Computed values

| formula | symmetry | theory | result |
|---|---|---|---|
| Cd2PI | P-4m2 | r2SCAN+rVV10 | bulk modulus 40 GPa |
| Nb4C2PF2 | R3m | r2SCAN+rVV10 | formation energy -1.42 eV/atom |
| PbSrGeSe4 | Ama2 | r2SCAN+rVV10 | volume 28.3 Å³/atom |
| sodium aluminum iodide | Pmn21 | r2SCAN+rVV10 | net magnetic moment 0.00 μB/atom |